Q: What does PET-OMAD-S (machine-learned potential) give for P substituting for N in CaN2 [I4/mmm] (1 in 16)?
A: The ΔE_sub is 1.1 eV.

Q: What does PBE+D3(BJ) give for indium substituting for magnesium (site 2 of 3) in MgSnO₂ [Pm, no. 6] (1 of 6 replaced)?
A: The ΔE_sub is 3.5 eV.

Q: What does DFT-PBEsol give for sodium substituting for hafnium in HfZr₃C₃N [R3m, no. 160] (1 of 4 replaced)?
A: The ΔE_sub is 5.3 eV.

Task: estimate the RPBE result for zirconium substituting for niobium in NbMo₃N₄ [P6̄m2, no. 187] (1 of 4 replaced) (remark: doubtful: it includes the strain energy of another functional's geometry).
Answer: ΔE_sub -0.3 eV

Q: What does PET-OMat-S (machine-learned potential) give for aluminum substituting for silicon (site 1 of 2) in GeSi₃O₈ [C2, no. 5] (1 of 6 replaced)?
A: The ΔE_sub is 2.3 eV.

Q: What does PW91 give for strontium substituting for yttrium in yttrium niobate [P2₁, no. 4] (1 of 4 replaced) (remark: doubtful: it includes the strain energy of another functional's geometry)?
A: The ΔE_sub is 4.4 eV.

Task: estimate the DFT-PBEsol result for Ga substituting for Si (site 7 of 8) in Si4GeC [Pm] (1 in 24) (remark: doubtful).
Answer: ΔE_sub -0.2 eV

Task: estimate the DFT-r2SCAN result for lanthanum substituting for yttrium (10-fold site) in Y₅Ir₃ [P4/ncc, no. 130] (1 of 20 replaced).
Answer: ΔE_sub 0.5 eV

Q: What does DFT-PBE give for gold substituting for platinum in Cs₂PtC₂ [P3̄m1, no. 164] (1 of 6 replaced) (remark: doubtful: it includes the strain energy of another functional's geometry)?
A: The ΔE_sub is 1.0 eV.

Q: What does SevenNet-0 (machine-learned potential) give for aluminum substituting for silicon (site 2 of 2) in coesite (silica) (1 of 8 replaced)?
A: The ΔE_sub is 2.0 eV.

Q: What does DFT-PBEsol give for N substituting for O (4-fold site) in AgCu7O4 [P2/m] (1 in 8)?
A: The ΔE_sub is 2.3 eV.

Q: What does MACE-MPA-0+D3(BJ) (machine-learned potential) give for arsenic substituting for nitrogen (site 4 of 6) in GaAlN₂ [Cm, no. 8] (1 of 18 replaced)?
A: The ΔE_sub is 4.5 eV.